DFT results

compound	symmetry	case	functional	remark	result
diamond cubic Si	Fd-3m	Au on Si's site, charge -1, no free-carrier scattering, 1e20 defects/cm³	HSE06 (partly with r2SCAN force constants) + T-matrix and Boltzmann transport	the same calculation in r2SCAN missed its lab check on dopants that give free carriers; rough, as its electronic state depends on the k-points; the force constants are rough	kL (T = 200 K) 55.9 W/m·K; kL (T = 400 K) 37.6 W/m·K; kL (T = 600 K) 29.1 W/m·K
monoclinic (P21/c) ZrO2 with Sn on 6.25% of the cation sites	-	stress-free, one quasi-random Zr30Sn2O64 cell	PBEsol	-	mean static dielectric constant at fixed strain 20.4; minimum principal value of the static relative permittivity tensor at fixed strain 16.7; second-largest principal static permittivity at constant strain 21.2; greatest principal value of the static relative permittivity tensor at zero strain change 23.2
NO + holey h-BN system (one molecule on a free-standing single layer, six atoms of one ring removed, 6 rim atoms bearing one H apiece)	-	-	transition-state theory on RPBE-D3(0) on r2SCAN+rVV10 geometries	not checked against measurements; the molecule can also react with the sheet; rough, by a factor of ten or more; no tunnelling	per-pore rate of crossing the membrane barrier as log₁₀(r/s⁻¹), from the free gas at 25 °C and 1 bar -11.4; per-pore rate of crossing the membrane barrier as log₁₀(r/s⁻¹), from the free gas at 400 °C and 1 bar -2.0
gaseous OsCl3	-	name: osmium trichloride	PBE0-D3(BJ)//ωB97X-D3(BJ)	not checked against measurements; includes a large, rough spin-orbit shift	E(neutral) − E(anion) at the anion's equilibrium geometry 3.02 eV
SiCl3-Cl in water	-	before any attack on the bond shown by the dash	ωB97M-V/SMD//B3LYP-D4	-	Wiberg bond order (WBO) of the silicon–chlorine bond to the leaving group 0.90; IAO atomic charge at the Si centre 1.20 e; IAO charge q(Cl) of the leaving atom -0.30 e; HOMO energy level (E_HOMO) -11.796 eV; lowest unoccupied MO energy (orbital may be spatially diffuse) 0.364 eV
F on O's site in amorphous In-Ga-Zn oxide (In:Ga:Zn = 1:3:2)	-	at an O site originally bonded to Ga at 1.87 Å, In at 2.07 Å, In at 2.07 Å, Fermi level at the conduction band minimum, against ½F2 and ½O2	DD-PBE0	a learned potential made the glass; not checked against measurements; one site in one model	energy of formation for charge state +1 -0.07 eV
gas-phase dissociative electron attachment e⁻ + AsH2Ph → AsH2 + Ph⁻	-	-	PBE0-D3(BJ)//ωB97X-D3(BJ)	not checked against measurements	thermochemical onset at 0 K 2.13 eV
amorphous In-Ga-Zn-O (In:Ga:Zn = 1:2:1)	-	In atom (with a share of the trapped electrons; neighbours O at 2.12, 2.16, 2.18 and 2.46 Å; nearest metal Ga at 2.67 Å; 1.44 Å from the defect) at an O vacancy (charge 0; the missing O was bonded to 1 In, 2 Ga and 1 Zn; nearest metals In at 1.4 Å, Ga at 1.8 Å, Zn at 2.5 Å, Ga at 2.5 Å and Ga at 3.5 Å)	LAK ΔSCF on r2SCAN geometries	not checked against measurements; a learned potential made the glass	In 3d binding energy relative to the average for indium in the defect-free film -0.09 eV
non-crystalline In-Ga oxide of metal composition In:Ga = 1:1	-	O atom (bonded to 3 In; 2.71 Å from the defect) at an O vacancy holding one H (charge -1; as H on metal; the missing O was bonded to 4 In; nearest metals In at 2.1 Å, In at 2.3 Å, In at 2.3 Å, In at 2.6 Å and Ga at 3.1 Å)	r2SCAN	not checked against measurements; a learned potential made the glass; it may ionize in a larger cell; metals trap two of the electrons, and in HSE06 such forms are almost never as stable as charge +1; without the cell's charged background, about 0.2 eV higher per unit of positive charge; with the core hole its sign may differ	ΔEB(O 1s, initial state) with respect to the pristine-film O average -0.11 eV; defect-induced initial-state shift in the O 1s binding energy of the same atom 0.26 eV
one Li interstitial in porous carbon-doped oxide (SiCOH) with a methyl-to-Si ratio of 2/3	-	charge 0, mean over cells' lowest sites	r2SCAN	the glass is a bond-switching model	net Bader charge of Li 0.30 e; net spin moment 1 μB
gas-phase reaction [BHMe2]2 → 2 BHMe2	-	-	CCSD(T)//PBE0-D3(BJ)	not checked against measurements	reaction enthalpy for dissociation at 298 K 101.1 kJ mol⁻¹
pair of neutral Co and Mo atoms in vacuum	-	lowest electronic state found, positive if the Mo end is positive	scalar-relativistic r2SCAN	-	dipole moment with the atoms 2 Å apart 1.03 D